Calculated properties

trigonal CoPtW₂P₄ (P3̄m1) / rev-vdW-DF2 / D(E) averaged from about 0.2 eV below to about 0.2 eV above EF: 0.323 states/eV per atom
rhombohedral MgFeF₆ (R3̄), +2.4% isotropic strain within the (0001) plane / OFR2 / D(E) averaged from about 0.2 eV below to about 0.2 eV above EF: 0.577 states/eV per atom / spin polarization near EF: 100 % / maximum local spin moment: 3.288 Bohr magnetons